At the r²SCAN level, orthorhombic ordered MnNi5Al0.5Ga1.5 in No. 38 (remark: doubtful: it includes the strain energy of another functional's geometry) shows a formation energy referenced to the I4/mmm phases of MnNi5Ga2 and MnNi5Al2 of -1.204 meV atom⁻¹.